Calculated properties

DSH predicts that Al2 Li1 Na1 S4 (I-4, #82) (same cell size and shape as LiAgAl2S4) has a theoretical bandgap of 5.78 eV.
r²SCAN predicts that Al3 As2 In3 N3 Sb1 (Cm, #8) has a density ρ of 5.315 g/cm^3, a mean nearest-neighbour (NN) spacing of 2.151 Å, a cell parameter a of 12.70 Å, a cell parameter along the b axis of 3.727 Å, a c of 10.83 Å and an angle β between the conventional lattice vectors a and c of 115.7 deg.
HSE12s gives Fe9 Si1 Sn2 (Immm, #71) (remark: doubtful: it relaxed to a cell whose proportions differ from the given one's by over 8%) a theoretical bandgap of 0.00 eV.
optB86b-vdW gives Co2 Ga1 Sc3 (P4/mmm, #123) (under uniaxial strain of -3.6% in the [001] direction, other dimensions fixed) a density of states within about 0.2 eV of the Fermi energy of 0.508 states/eV per atom, a spin polarisation of the electronic states near the Fermi level of 23.65 % and a maximum local spin moment of 0.590 μ_B.
r²SCAN predicts that B3N2P (I-4m2) (-2.4% uniaxial strain along [110]) has a mean strain normal to the load axis of 0.453 %.
GGA-PBEsol gives Br1 Cs1 K2 O1 (P4/mmm, #123) a formation energy per atom of -1.37 eV atom⁻¹.
rev-vdW-DF2 gives Ge1 Mg2 Si3 Sr2 Zn2 (C2, #5) (same cell size and shape as Sr2Mg2Au2Si3Ge) a density of states within about 0.2 eV of the Fermi energy of 0.303 states/eV per atom.
LDA (VWN) predicts that Ge1 S1 Se1 (P2/m, #10) (same cell size and shape as SiSeS) has a density of states within about 0.2 eV of the Fermi energy of 0.203 states/eV per atom.
HSE gives ilmenite-type ZnGeO3 a theoretical lowest direct band-gap energy E_dir of 4.611 eV.
HSE03 gives Co2 Fe3 Ni1 (P2/m, #10) (remark: doubtful: the cell isn't fully relaxed) a theoretical bandgap of 0.00 eV.
HISS predicts that CuGaSTe (I212121) has a V/N of 22.8 Å3/atom.
r²SCAN gives Ag3 Cu1 Sr2 Te4 (C222, #21) a harmonic mean of the directional hole effective masses of 0.473 m₀, a highest Gamma-point phonon wavenumber of the calculated cell of 135.2 cm-1 and a mixing energy relative to SrAg2Te2 and SrCu2Te2 in the I4/mmm structure of 18.79 meV per atom.